Calculated properties

* In_Al point defect close to the interface of amorphous Al2O3 on amorphous In3GaZn2O8, distance to interface 1 = 0.3 Å, in a-Al2O3, O coordination number 4: HSE06 (remark: one site in one model; the glass itself may hold the carrier; a charge may be bound only by the small cell; this method missed its lab check) ε_vert(+1→0) − E_VBM(a-In3GaZn2O8) 2.41 eV, Franck-Condon relaxation energy in charge state 0 after the vertical transition from +1 1.58 eV, mass-weighted atomic displacement on charge capture or emission, ΔQ (+1/0) 4.0 amu^½ Å